compound & symmetry & case & lab value & theory & remark & result \\
\hline
W2MoReSe8 & P3m1 & at 4 GPa & - & PBE+D3(BJ) & - & volume 18.4 Å³ per atom \\
Ba3ZrTi2O9 & P4/mmm & - & - & HSE06 & - & calculated smallest direct gap 3.343 eV \\
Mg3Se2Te & P3m1 & +1.5% biaxial strain in the (0001) plane & - & HSE06 & - & calculated band gap 2.62 eV \\
ordered K0.4Na0.6F & I4/mmm & - & - & r2SCAN & - & calculated band gap 6.72 eV \\
ordered EuS0.5Se0.5 & R-3m & - & - & PBE & doubtful & density of states within about 0.2 eV of the Fermi level 0.694 states/eV per atom; spin polarisation near the Fermi level 84.11 % \\
V2SnSiH2 & Pmm2 & - & - & r2SCAN & - & density of states within about 0.2 eV of the Fermi level 0.428 states/eV per atom \\
Cu4In3AlO8 & C2/m & - & - & PBEsol & - & volume 12.7 Å³ per atom \\
Co3Au2Ag3Sn4 & P2/m & - & - & PBE & - & formation energy 0.12 eV per atom \\
TiMoCoAl & Pmmm & -3% biaxial strain in the (010) plane & - & EAM (force field) & doubtful: it relaxed to a cell whose proportions differ from the given one's by over 8% & energy relative to the unstrained cell 20.45 meV/atom; mean in-plane stress, positive in tension -7.456 GPa \\
cubic perovskite calcium zirconium trioxide & - & at 2.5 GPa & CaZrO3 (Pnma) at ambient pressure: Young's modulus 180 GPa (ceramic) & PBEsol & - & shear modulus (Hill average) 89.94 GPa; Young's modulus (Hill average) 230.7 GPa; elastic constant C11 376.7 GPa; elastic constant C12 77.08 GPa; elastic constant C44 63.10 GPa; Poisson's ratio (Hill average) 0.283 \\
Li2MnO2 & P-3m1 & +1.5% uniaxial strain along [0001] & - & SCAN & - & largest spin moment on one atom 4.513 μB \\
TlPbBr3 & Pm-3m & - & - & MACE-MPA-0 (machine-learned potential) & - & lowest optical phonon at the zone centre (negative if imaginary) -41.62 cm⁻¹ \\